Calculated properties

CGa2Ru2Y2 (space group No. 12) was studied in r²SCAN, where its reflectance at a wavelength of 450 nm equals 47 %, its reflectance at a wavelength of 550 nm equals 49 %, its reflectance at a wavelength of 633 nm equals 51 % and its reflectance at a wavelength of 650 nm equals 51 %.